{"compound": "single W adatom on bare bixbyite In2O3(111)", "system": "any adsorbate–surface reaction included", "method": "r2SCAN+rVV10", "remark": "this method missed its lab check; it reacts with the surface, and a lower structure may well be missing", "−E_ads, relative to the free atom (positive for stable adsorption) [eV]": 6.88}
{"compound": "single iridium adatom on a bare TiC(100) surface", "system": "unreacted on the surface", "method": "r2SCAN+rVV10", "remark": "this method missed its lab check", "−E_ads, relative to the free atom (positive for stable adsorption) [eV]": 5.07}
{"compound": "isolated Cu adatom on clean, distorted cubic TaN(100)", "system": "unreacted on the surface", "method": "r2SCAN+rVV10", "remark": "this method missed its lab check; the slab's magnetism may be an artefact; a soft, vacancy-free slab, unlike the real crystal", "−E_ads, relative to the free atom (positive for stable adsorption) [eV]": 2.39}
{"compound": "single gold adatom on a bare MgO(100) surface", "system": "unreacted on the surface", "method": "rev-vdW-DF2", "remark": "the same calculation in r2SCAN+rVV10 missed its lab check", "−E_ads, relative to the free atom (positive for stable adsorption) [eV]": 1.08}
{"compound": "single In adatom on monolayer WSe2", "system": "unreacted on the surface", "method": "rev-vdW-DF2", "remark": "the same calculation in r2SCAN+rVV10 missed its lab check", "−E_ads, relative to the free atom (positive for stable adsorption) [eV]": 0.94}
{"compound": "single Ir adatom on α-cristobalite SiO2(101) with 4.9 F per nm²", "system": "unreacted on the surface", "method": "r2SCAN+rVV10", "remark": "this method missed its lab check; an atom lies within the surface; rests on an intact structure that is metastable against reacting with the surface", "−E_ads, relative to the free atom (positive for stable adsorption) [eV]": 0.87}
{"compound": "Al adatom on Ir(111)", "system": "unreacted on the surface", "method": "DFT-PBEsol", "remark": "the same calculation in r2SCAN+rVV10 missed its lab check", "−E_ads, relative to the free atom (positive for stable adsorption) [eV]": 4.71}
{"compound": "individual rhodium atom on otherwise adsorbate-free NiSi(010) (Pnma indexing, smallest lattice constant b)", "system": "any adsorbate–surface reaction included", "method": "RPBE", "remark": "the same calculation in r2SCAN+rVV10 missed its lab check; it reacts with the surface, and a lower structure may well be missing; the thin slab distorts; the surface is metastable, as it has a lower form", "−E_ads, relative to the free atom (positive for stable adsorption) [eV]": 6.02}